First-principles data

At the transition-state theory on rev-vdW-DF2//r²SCAN+rVV10 level, the reaction [C4H9S]* + Ru(tmm)(CO)3 → [C4H9S]Ru(tmm)(CO)2* + CO (Ru(tmm)(CO)3 = tricarbonyl(trimethylenemethane)ruthenium) at a full inhibitor layer of butanethiol (bound by BuSH → C4H9S* + ½ H2; 6.1 per nm²), less one molecule per cell, on bare W(110) (1.48 nm² cell, gas at 10 Pa) (remark: not checked against measurements; from a constrained structure, not a true saddle; the reference layer relaxed to a lower form; the top may be a constrained point on the way into the layer; with estimated vibrations) shows a base-10 logarithm of the unimolecular rate constant from the adsorbed state in s⁻¹ at 250 °C of -12.2.
At the transition-state theory on ωB97M-V//r²SCAN+rVV10 level, the reaction HfCl4 → HfCl3* + Cl* at a full inhibitor layer of isopropanol (bound by iPrOH + OH* → C3H7O* + H2O; 5.0 per nm²) on amorphous HfO₂ surface with an OH density of 6.7 nm⁻² (1.19 nm² slab cell, gas phase at 10 Pa) (remark: not checked against measurements; from a constrained structure, not a true saddle; one patch of a glass that a learned potential made; with estimated vibrations) shows a base-10 logarithm of the unimolecular rate constant from the adsorbed state in s⁻¹ at 250 °C of 1.6.
According to transition-state theory on optB88-vdW//r²SCAN+rVV10, the reaction Hf(NMe2)4 → Hf(NMe2)3* + NMe2* (Hf(NMe2)4 = tetrakis(dimethylamido)hafnium) on hydroxylated (0001) face of hexagonal La₂O₃ at an areal OH density of 10.0 nm⁻² (1.20 nm² slab cell, gas phase at 10 Pa) (remark: r2SCAN+rVV10 missed its lab check on sticking probabilities; a lower path may exist; includes a rearrangement of the surface; the slab has a lower form; the surface has many forms, and lower ones may exist; with estimated vibrations) has a base-10 logarithm of the unimolecular rate constant from the adsorbed state in s⁻¹ at 250 °C of 2.1.
According to transition-state theory on optB88-vdW//r²SCAN+rVV10, the reaction HfCp(OMe)3 → Hf(C5H5)(OMe)2* + OMe* (HfCp(OMe)3 = (cyclopentadienyl)trimethoxohafnium) at a full inhibitor layer of aniline (bound by aniline → C6H6N* + ½ H2; 5.4 per nm²), less one molecule per cell, on clean copper (111) surface (1.48 nm² slab cell, gas phase at 10 Pa) (remark: not checked against measurements; a structure isn't fully relaxed; from a constrained structure, not a true saddle; with estimated vibrations) has a base-10 logarithm of the unimolecular rate constant from the adsorbed state in s⁻¹ at 250 °C of -13.5.